Simulation summary

## Si0.5Ge0.5(100) (2×1), H-capped on every dimer atom, with 0.8 nm⁻² of extra O added, recoil ejection of SiHO from the surface, kick along the outward normal to the group SiHO as a whole with ligands that it shared with its neighbours, which has 1 Si-Si, 1 Si-Ge and 1 O-Si bonds to the surface and whose Si lies 1.38 Å below the highest atom, 1.22 nm² cell at 0 K, one trajectory after a recoil of 10.59 eV
r²SCAN molecular dynamics results
ΔE_pot(t = 90.25 fs): 7.32 eV
ΔE_pot(t = 112.59 fs): 7.53 eV
ΔE_pot(t = 136.32 fs): 7.91 eV

## Co solute at the Σ9 (114)[1-10] STGB in fcc Rh, substituting for Rh, 3.26 solute atoms per nm²
r²SCAN + Landauer transport results
remark: this method missed its lab check on pure metals' clean boundaries; the functionals differ widely on the added resistance; what a magnetic solute adds depends strongly on the functional; may not be converged
segregation-induced change in GB specific resistance: 0.064 fΩ m²
resistance–area product (RA): 0.473 fΩ m²
average reflection probability R: 52.8 %
area-normalized Landauer conductance: 1.116 ×10¹⁵ S/m²

## hydroxylated bixbyite In2O3(111) surface with a bridging OH density of 3.4 nm⁻², reaction O-H* + InCl3 → O-InCl2* + HCl (first ligand exchange), 1.78 nm² cell
r²SCAN+rVV10 results
remark: not checked against measurements
adsorption energy prior to reaction, negative for binding: -2.83 eV
reaction energy from separated reactants to separated products: -0.57 eV
energy of reaction from isolated reactants to isolated products, at the best site identified: -0.79 eV
pre-desorption reaction energy, from separated reactants to adsorbed products: -1.05 eV
product desorption energy: 0.48 eV

## clean Cu(111), surface Cu atom (bonded to H and 9 Cu; level with the adsorbate-free surface's top heavy atom; one of 2 alike) beside the adsorbed product of the step GeH4 → GeH3* + H*, coverage 1.14 per nm²
r²SCAN+rVV10 results
remark: the product may have lower forms
r(Cu-H): 1.72 Å
d_min(Cu–Cu): 2.49 Å
longest Cu-Cu bond distance: 2.55 Å